| Crystal | Space group | Functional | Result | experiment |
|---|---|---|---|---|
| cubic Bi4Pd3Ce3 | I-43d | BEEF-vdW | spin moment per Ce atom 0.00 Bohr magnetons | - |
| hexagonal AlCe3 | P63/mmc | HSE06 hybrid DFT | spin moment per Ce atom 1.20 Bohr magnetons | - |
| tetragonal cerium dicarbide | I4/mmm | BLYP | spin moment per Ce atom 0.56 Bohr magnetons | ordered moment 1.74 μB (tetragonal, for Ce, 4.2 K) |
| cubic Ir2Ce | Fd-3m | HSEsol | spin moment per Ce atom 0.99 Bohr magnetons | - |
| cubic Os4CeP12 | Im-3 | LAK | spin moment per Ce atom 0.74 Bohr magnetons | - |
| CeSn3 | Pm-3m | revPBE | spin moment per Ce atom 0.76 Bohr magnetons | - |
| tetragonal In5CoCe | P4/mmm | revTPSS | spin moment per Ce atom 0.69 Bohr magnetons; spin moment per Co atom 0.07 Bohr magnetons | - |